Computed values

Crystal, Space group, Case, Functional, Remark, Result
Ta3CN2(010) slab, "Amm2, no. 38", slab thickness = 13.5 Å, WC, doubtful: it includes the strain energy of another functional's geometry, E_surf 3.87 J/m2
PtNiAl2(100) slab, "I4/mmm, no. 139", slab thickness = 6.2 Å, DFT-r2SCAN, -, mean nearest-neighbour distance 2.502 Å; slab thickness between the outermost nuclei 4.361 Å; smallest interatomic separation 2.410 Å
ZrSnHf2Si2O12, "C2, no. 5", -, DFT-r2SCAN, doubtful: it includes the strain energy of another functional's geometry, SnHfSiO6–ZrHfSiO6 mixing energy (P2 endmembers as reference) -1.007 meV/atom
Ga2BSbAs2(11-20) slab, "P3m1, no. 156", slab thickness = 7.8 Å, DFT-PBEsol, -, E_surf 0.72 J/m2